First-principles data

[PET-OMat-S+D3(BJ) (machine-learned potential)] K2Li2MgZnTe4 (Cm): B0 = 25 GPa
[DFT-PBEsol] HfTa4VC6 (P-3m1, no. 164): B0 = 321 GPa